DFT results

Pt₂ZrMgSr in I-4m2 | DFT-r2SCAN | mean Sr Bader volume 19.2 Å³ | mean Mg Bader volume 6.5 Å³ | mean Zr Bader volume 16.8 Å³ | mean Pt Bader volume 35.5 Å³
IrGaSe₃ in Pnma | DFT-HSE06 | computed band gap Eg 2.4 eV